Mg3S2Se in Imm2 by PET-OMAD-S+D3(BJ) (machine-learned potential) → atomic volume 23 A^3/atom